| crystal | case | method | remark | isotropic ⁶⁷Zn hyperfine coupling [MHz] | principal ⁶⁷Zn hyperfine value (smallest in size) [MHz] | principal ⁶⁷Zn hyperfine value (middle in size) [MHz] | principal ⁶⁷Zn hyperfine value (largest in size) [MHz] |
|---|---|---|---|---|---|---|---|
| amorphous InZnO_x (In/Zn = 1/3) | Zn atom (neighbours O at 1.93 and 1.93 Å; H at 1.66 Å; nearest metal Zn at 2.58 Å; 1.64 Å from the defect) at an O vacancy holding one H (charge 0; as H on metal; the missing O was bonded to 1 In and 3 Zn; nearest metals Zn at 1.6 Å, In at 2.1 Å, Zn at 2.1 Å, Zn at 2.1 Å and Zn at 3.1 Å) | HSE06 on r2SCAN geometries | not checked against measurements; a learned potential made the glass; it may ionize in a larger cell; the isotropic part lacks core polarization; this form is never the stable one in HSE06 | 112 | 102 | 105 | 129 |